Calculated properties

Pr24Mg7Pd [#123], without spin polarization; r2SCAN; volume: 32.0 Å³ per atom
Ca3Ru2O7 [Cmc21]; r2SCAN (remark: the crystal is unstable); energy to give off O2: 3.89 eV per molecule
Ca8ZrTi7O24 [#87]; HSE06; volume: 11.4 Å³ per atom
YAgGa [#12]; r2SCAN; density: 7.02 g/cm³; energy above competing phases: 29 meV/atom; cohesive energy: 3.82 eV/atom; states at Fermi level: 0.43 per eV per atom
ilmenite-type zinc metasilicate [#148]; HSE06; energy of formation: -2.26 eV per atom [experimental value: ZnSiO3 (phase not stated): formation enthalpy = -1260 kJ/mol (298 K)]
CaZnO2 [#62], neutral Zn-site vacancy, Zn-rich; r2SCAN; defect formation energy: 4.83 eV
Ag2Ga2TeSe3 [C2]; HSE06; computed least direct gap: 1.36 eV; computed band gap with spin-orbit coupling: 1.26 eV
FePd2Au [#123], (001) surface; RPBE (remark: relaxed again to a c axis 9% longer than its try's); adsorption energy of O by RPBE: 1.85 eV; adsorption energy of CO by RPBE: -0.85 eV; adsorption energy of O less that of CO by RPBE: 2.695 eV